SevenNet-0 (machine-learned potential) predicts that Sr4SnPbO8 [C2/m] has a formation energy per atom of -2.23 eV per atom.
rev-vdW-DF2 gives PtN2O2 [#166] a formation energy per atom of -0.35 eV per atom.
PET-OMat-S (machine-learned potential) gives Ir2Cu2Pt [#12] a formation energy per atom of -0.03 eV per atom.
HSE06 gives Nb2RuMo4 [#160] (remark: doubtful: it includes the strain energy of another functional's geometry) a formation energy per atom of -0.07 eV per atom.